DFT results

GGA-PBEsol predicts that neutral magnesium on the yttrium site (6-fold site) in MgY$_{2}$O$_{4}$ (Imma) (calculated in a cell of 28 atoms) (remark: doubtful: the moment doesn't fit the electron count, so bands are partly filled on this k-mesh) has a computed maximum bandgap in the neighbourhood of the Fermi energy of 3.578 eV and a computed energy gap between occupied and unoccupied states of 0.000 eV. GGA-PBEsol gives a film with its surfaces parallel to the (001) planes of Fe$_{4}$Zn$_{3}$ (parent-cubic {100} orientation, thickness of about 10 Å, with replacement of the outermost zinc by silver) a net spin moment of 1.36 Bohr magnetons per atom. WC predicts that Sr$_{2}$CuAu$_{3}$Sn$_{4}$ (P1) (remark: doubtful: it includes the strain energy of another functional's geometry) has a ΔH$_{f}$ of -0.51 eV atom⁻¹. r2SCAN meta-GGA gives Fe$_{2}$As$_{2}$SbP (C2/m) a ΔH$_{f}$ of -0.09 eV atom⁻¹. vdW-DF-cx predicts that La3Pt2Si4 (C2/m) (remark: doubtful: it includes the strain energy of another functional's geometry) has a ΔH$_{f}$ of -1.03 eV atom⁻¹. GGA-PBEsol predicts that a neutral arsenic-site vacancy in KNa$_{2}$Au$_{3}$As$_{2}$ (R$\bar{3}$m) (calculated in a cell of 32 atoms) (remark: doubtful) has a total magnetic moment per cell of 0.176 μB and a highest spin moment of any atom of 0.005 μB. GGA-PBEsol predicts that a film with its surfaces parallel to the (110) planes of WRu$_{2}$Si (thickness ≈ 8 Å, indices referred to the ordered cell, Co substituted for the outermost Ru) has a computed band-gap energy of 0.00 eV. r²SCAN+rVV10 gives a cobalt-on-magnesium substitution in MgC$_{2}$ (P4$_{2}$/mnm) (1 in every 16 substituted) a substitutional energy of 2.36 eV. r2SCAN meta-GGA gives a neutral helium interstitial in YLuS$_{3}$ (Cmcm) (calculated in a cell of 30 atoms) a maximum host-atom displacement of 0.136 Å. GGA-PBEsol predicts that a cobalt-on-germanium substitution (site 1 of 2) in α-Ge$_{3}$N$_{4}$ (1 in every 12 substituted) has a total magnetic moment per cell of 1 μB and a highest spin moment of any atom of 0.695 μB. HSE06 hybrid DFT gives Sn2Si5 (C2/m) a computed band-gap energy of 0.61 eV. DFT-LDA gives YSc$_{5}$S$_{6}$ (C2/m) an electronic density of states near the Fermi level (within about 0.4 eV) of 0.547 states/eV per atom. HSE06 hybrid DFT predicts that CoNi$_{2}$Ga$_{6}$ (P$\bar{3}$m1) has a computed band-gap energy of 0.00 eV. HSE06 hybrid DFT predicts that Fr$_{2}$VOF$_{5}$ (I4mm) has an atomic volume of 22.4 Å^3/atom. PET-OMat-S (machine-learned potential) predicts that a neutral silver-site vacancy in KAgCl$_{3}$ (C2/c) (relative to the pure elements, supercell of 30 atoms) (remark: doubtful: it relaxed to a cell whose proportions differ from the given one's by over 8%) has an energy of formation of 2.18 eV. r2SCAN meta-GGA gives Pt11In5 (P2/m) an electronic density of states near the Fermi level (within about 0.4 eV) of 0.416 states/eV per atom.